DFT (PBE) run on Fe (Fm-3m), (001) surface, 8.5 Å film (remark: doubtful) finished: density of states within about 0.2 eV of the Fermi level = 2.396 states/eV per atom
DFT (PBE) run on LaNi2Si(11-20) (#166), slab thickness = 4.0 Å finished: density of states within about 0.2 eV of the Fermi level = 0.958 states/eV per atom
DFT (PBE) run on Ta2W2Mo (#42) finished: density of states within about 0.2 eV of the Fermi level = 0.553 states/eV per atom
RPBE run on PtNiZn2, thin (110)-oriented layer, ~9 Å thick ({101} of the parent tetragonal lattice), outermost Ni replaced by Co (remark: doubtful) finished: density of states within about 0.2 eV of the Fermi level = 0.694 states/eV per atom, spin polarisation near the Fermi level = -43.95 %, largest spin moment on one atom = 1.574 μB